Computed values

Calculations on Hf<sub>2</sub>MoRu in P4/mmm, no. 123 with DFT-r2SCAN yield a Hf-5d N(E<sub>F</sub>) per eV per Hf atom of 0.54, a Mo-4d N(E<sub>F</sub>) per eV per Mo atom of 1.52 and a Ru-4d N(E<sub>F</sub>) per eV per Ru atom of 0.52.
With DFT-r2SCAN, we obtain for YbAl<sub>3</sub>CmO<sub>7</sub> in Cmm2, no. 35 an Yb-5d N(E<sub>F</sub>) per eV per Yb atom of 0.009, an Yb-4f N(E<sub>F</sub>) per eV per Yb atom of 3.08, an Al-3p N(E<sub>F</sub>) per eV per Al atom of 0.002, a Cm 6d PDOS at E<sub>F</sub> (states/eV/Cm atom) of 0.009, a Cm 5f PDOS at E<sub>F</sub> (states/eV/Cm atom) of 0.025 and an O-2p N(E<sub>F</sub>) per eV per O atom of 0.003.
Calculations on Sc<sub>6</sub>NiPd<sub>5</sub> in Immm, no. 71 with DFT-r2SCAN yield a Sc-3d N(E<sub>F</sub>) per eV per Sc atom of 0.63, a Ni-3d N(E<sub>F</sub>) per eV per Ni atom of 0.48 and a Pd-4d N(E<sub>F</sub>) per eV per Pd atom of 0.18.
Calculations on Y<sub>2</sub>Ni<sub>6</sub>Ga in C2/m, no. 12 with DFT-r2SCAN yield an Y-4d N(E<sub>F</sub>) per eV per Y atom of 0.33, a Ni-3d N(E<sub>F</sub>) per eV per Ni atom of 0.49, a Ga-4s N(E<sub>F</sub>) per eV per Ga atom of 0.047 and a Ga-4p N(E<sub>F</sub>) per eV per Ga atom of 0.28.
Calculations on Y3ZrN4 in Cmmm with DFT-r2SCAN yield an Y-4d N(E<sub>F</sub>) per eV per Y atom of 0.19, a Zr-4d N(E<sub>F</sub>) per eV per Zr atom of 0.35 and a N-2p N(E<sub>F</sub>) per eV per N atom of 0.055.
With DFT-r2SCAN, we obtain for Sc<sub>6</sub>Zn<sub>5</sub>In in Immm, no. 71 a Sc-3d N(E<sub>F</sub>) per eV per Sc atom of 1.22, a Zn-3d N(E<sub>F</sub>) per eV per Zn atom of 0.021, an In-5s N(E<sub>F</sub>) per eV per In atom of 0.010 and an In-5p N(E<sub>F</sub>) per eV per In atom of 0.20.
Calculations on YPt<sub>7</sub>Sb<sub>2</sub> in I4/mmm, no. 139 with DFT-r2SCAN yield an Y-4d N(E<sub>F</sub>) per eV per Y atom of 0.22, a Pt-5d N(E<sub>F</sub>) per eV per Pt atom of 0.20, a Sb-5s N(E<sub>F</sub>) per eV per Sb atom of 0.033 and a Sb-5p N(E<sub>F</sub>) per eV per Sb atom of 0.27.
With r²SCAN+rVV10, we obtain for Sr4Sb3 in I-43d a Sr-4d N(E<sub>F</sub>) per eV per Sr atom of 0.34, a Sb-5s N(E<sub>F</sub>) per eV per Sb atom of 0.008 and a Sb-5p N(E<sub>F</sub>) per eV per Sb atom of 1.45.